DFT results

Formula & Space group & Functional & Shear modulus (Hill average) [GPa] & Young's modulus (Hill average) [GPa] & Elastic constant C11 [GPa] & Elastic constant C12 [GPa] & Elastic constant C13 [GPa] & Elastic constant C33 [GPa] \\
\hline
C2 Pb1 Si1 & #156 & PET-MAD-S 1.6+D3(BJ) (machine-learned potential) & 83.99 & 208.4 & 268.1 & 79.95 & 55.30 & 288.8 \\